{"compound": "Ta6Nb", "space_group": "R-3", "method": "DFT (r2SCAN)", "D(E) averaged from about 0.4 eV below to about 0.4 eV above EF [states/eV per atom]": 1.294}
{"compound": "orthorhombic NaCdAs", "space_group": "Pnma", "system": "(010)-oriented surface, 8.9 Å film", "method": "PBEsol+D3(BJ)", "ionization potential [eV]": 3.89}
{"compound": "orthorhombic Ra2AuO3", "space_group": "Immm", "method": "r²SCAN+SOC", "average volume per atom [Å³ per atom]": 19.8}
{"compound": "monoclinic ZrTi6Sn4", "space_group": "C2/m", "system": "antimony atom occupying a tin lattice site (SbSn) (12-fold site), 1 in 12", "method": "DFT (r2SCAN)", "ΔE_sub [eV]": -0.47}
{"compound": "tetragonal TiRu2Ni3Al4", "space_group": "P4mm", "system": "(110)-oriented surface, 8.4 Å film", "method": "hybrid DFT (HSE06)", "theoretical energy band gap [eV]": 0.00}
{"compound": "hexagonal ZrIrP", "space_group": "P-62m", "method": "DFT (PBEsol)", "min. optical phonon freq. at Γ (imag. as negative) [1/cm]": 66.46}
{"compound": "orthorhombic BaLaNO", "space_group": "Pca21", "system": "(100)-oriented surface, 11.1 Å film", "method": "HISS", "theoretical minimum vertical band gap [eV]": 1.688}
{"compound": "tetragonal Sc2Sb", "space_group": "P4/nmm", "system": "(101)-oriented surface, 3.7 Å film", "method": "HISS+SOC", "vacuum work function [eV]": 2.23}